PBE gives a freestanding sheet of BiSbSe2Te (isotropic in-plane strain of +2%) a strain energy of 5.359 meV/atom and a mean in-plane 2D stress (positive = tensile) of 1.442 N/m.
rigid-ion Morse (force field) predicts that Mg3MnO4 (No. 221) (+1% (001) biaxial strain) has a mean atomic volume of 10.0 Å3/atom.
LDA gives VNbO4 (Cmmm) (remark: doubtful: it includes the strain energy of another functional's geometry) a ΔE relative to Cm of -40.90 meV/atom.
PBEsol gives ordered Hf0.5Zr0.5O2 (No. 125) a mean atomic volume of 10.8 Å3/atom.